## PHF4 in P21/c, element: P, hole: whole
r2SCAN, with a whole hole results
energy of the first inflection in the phosphorus K-edge XANES in the full core-hole (FCH) approximation: 2151.2 eV
position of the first P K-edge XANES peak (full core hole): 2151.6 eV
P K-edge XANES first-peak cross section (full core hole): 0.621 Mb
P K-edge XAS energy at maximum intensity, E_max (FCH): 2151.6 eV